DFT results

Within r2SCAN+rVV10, a cluster of 3 Fe atoms on bare CoSi2(111) ending in Si-Co-Si (lowest-energy flat-lying configuration) (remark: the flat form isn't level) is found to have a d_min(Fe-Fe) in the cluster of 2.46 Å, a distance to the nearest surface Co atom of 2.26 Å, an overall charge state of the cluster from Bader charge analysis of 0.69 e, a net spin magnetization of the cluster by Hirshfeld partitioning of 8.2 μB and a cluster adhesion energy referenced to the unrelaxed gas-phase cluster in its supported shape (positive means bound) of 11.45 eV.
Within HSE, the tetragonal polymorph of ZrO2 (P42/nmc) with 3.12% of its cation sites taken by Si and 3.12% by Sn (zero stress, one Zr30SiSnO64 special quasirandom structure (SQS)) (remark: the same calculation in r2SCAN+rVV10 missed its lab check) is found to have a mean static relative permittivity at constant strain of 49.9, a lowest principal static κ at fixed strain of 19.1, an intermediate principal clamped static permittivity ε^S of 62.3 and a largest principal static ε_r at constant strain of 68.3.